* tetragonal InAuHg$_{2}$S$_{4}$ [No. 121]: HSE06 computed bandgap 0.2 eV
* triclinic C$_{11}$H$_{16}$Cl$_{3}$N$_{5}$Pd [No. 2]: HSE06 computed bandgap 3.9 eV
* Pu2Cl2F3 [C2/m]: r2SCAN computed bandgap 0.5 eV
* SrYCuSe3 [P21/m]: HSE06 computed bandgap 1.5 eV
* BaCd2F6 [P-31m]: HSE06 computed bandgap 6.2 eV
* tetragonal EuRb$_{2}$F$_{4}$ [No. 139]: HSE06 computed bandgap 1.1 eV
* hexagonal AuSc$_3$N$_2$ [P6$_3$/mmc, No. 194]: HSE06 computed bandgap 0.0 eV
* orthorhombic NpRb$_{2}$F$_{6}$ [No. 63]: HSE06 computed bandgap 4.0 eV
* orthorhombic ThCuCsSe$_{3}$ [No. 63]: HSE06 computed bandgap 2.5 eV
* CrBrF6 [P21]: HSE06 computed bandgap 4.9 eV
* K2CuSbCl6 [P1]: HSE06 computed bandgap 3.1 eV
* triclinic C$_{12}$H$_{13}$Br$_{2}$N$_{3}$Pd [No. 2]: r²SCAN+rVV10 computed bandgap 2.6 eV
* orthorhombic NbAsSe$_{3}$ [No. 62]: HSE06 computed bandgap 0.0 eV
* LiTl2SbSe4 [I-4]: HSE06 computed bandgap 1.8 eV
* triclinic TcTl$_{2}$BrCl$_{6}$ [No. 1]: HSE06 computed bandgap 1.1 eV
* triclinic C$_{9}$H$_{10}$N$_{2}$O$_{5}$ [No. 2]: r²SCAN+rVV10 computed bandgap 3.6 eV
* monoclinic Na$_4$HoNp$_3$N$_8$ [C2/m, No. 12]: HSE06 (remark: 4f levels left out) computed bandgap 0.0 eV
* rhombohedral MnHgF$_{2}$ [No. 166]: HSE06 computed bandgap 0.4 eV
* Si2NCl5 [P21/c]: HSE06 computed bandgap 6.8 eV
* NH4LuP2O7 [P21/c]: HSE06 computed bandgap 7.0 eV
* monoclinic VKTeO$_{5}$ [No. 14]: r2SCAN computed bandgap 3.5 eV
* tetragonal RuTiY$_{2}$Si$_{2}$ [No. 115]: HSE06 computed bandgap 0.0 eV
* orthorhombic PtOF$_{2}$ [No. 29]: HSE06 computed bandgap 2.4 eV
* Sc2S3 [P-1]: HSE06 computed bandgap 2.2 eV [experiment: Sc2S3 (Fddd): band gap = 2.8 eV]